RhPt in #129, neutral Rh_Pt, calculated in a cell of 32 atoms by DFT-r2SCAN → density of electronic states g(E) within roughly 0.4 eV on either side of the Fermi level 1.442 states/eV per atom
Mg₅Sb in #65, Li_Mg (site 2 of 3), 1 of 30 replaced by DFT-PBEsol → density of electronic states g(E) within roughly 0.4 eV on either side of the Fermi level 0.395 states/eV per atom
HfZr₃NbN₅ in #107, Se_N (next to 4 Hf, 1 Nb and 1 Zr), 1 of 25 replaced by DFT-PBEsol → density of electronic states g(E) within roughly 0.4 eV on either side of the Fermi level 0.361 states/eV per atom
WSi₂ in #63 by DFT (LDA) → density of electronic states g(E) within roughly 0.4 eV on either side of the Fermi level 0.367 states/eV per atom
CoIn₆ in #123, Ga_In (site 1 of 3), 1 of 24 replaced by DFT-r2SCAN → density of electronic states g(E) within roughly 0.4 eV on either side of the Fermi level 0.570 states/eV per atom
TaW5Mo2 in Pbam, neutral Ta vacancy, 32-atom cell by DFT-r2SCAN → density of electronic states g(E) within roughly 0.4 eV on either side of the Fermi level 0.541 states/eV per atom
Sc₄Pd₂NiZn in #166, neutral Sc_Zn, calculated in a cell of 32 atoms by DFT-r2SCAN → density of electronic states g(E) within roughly 0.4 eV on either side of the Fermi level 0.762 states/eV per atom
Ta₂WVS₈ in #25 by HSE06+D3(BJ) → density of electronic states g(E) within roughly 0.4 eV on either side of the Fermi level 0.161 states/eV per atom, spin polarization ratio near the Fermi energy -2.40 %, maximum local spin moment 1.546 Bohr magnetons
B11 TiAu in #129, Bi_Au, 1 of 16 replaced by DFT-r2SCAN (remark: doubtful: the average over energy may be far from the value at the Fermi level itself, and can even change the other way) → density of electronic states g(E) within roughly 0.4 eV on either side of the Fermi level 0.537 states/eV per atom
Ti₃Zn₃N in #227, Sn_Ti, 1 of 12 replaced by DFT-PBEsol → density of electronic states g(E) within roughly 0.4 eV on either side of the Fermi level 0.645 states/eV per atom
TiW2NbO8 in Pmm2, Sc substituting for W (site 2 of 2), 1 in 4 by DFT-PBEsol → density of electronic states g(E) within roughly 0.4 eV on either side of the Fermi level 0.383 states/eV per atom
TaNbMo₂ in #123 by TM → density of electronic states g(E) within roughly 0.4 eV on either side of the Fermi level 0.719 states/eV per atom
Pt₃Ni₂CuAl₆ in #10 by DFT-PBEsol → density of electronic states g(E) within roughly 0.4 eV on either side of the Fermi level 0.347 states/eV per atom
Sc5Ge3 in P63/mcm, Nb substituting for Sc (8-fold site), 10% Nb by vdW-DF3-opt1 → density of electronic states g(E) within roughly 0.4 eV on either side of the Fermi level 0.746 states/eV per atom
SrAgSi in #119 by r2SCAN+SOC → density of electronic states g(E) within roughly 0.4 eV on either side of the Fermi level 0.521 states/eV per atom
La₂Au₂Al in #127 by HSE12s → density of electronic states g(E) within roughly 0.4 eV on either side of the Fermi level 0.607 states/eV per atom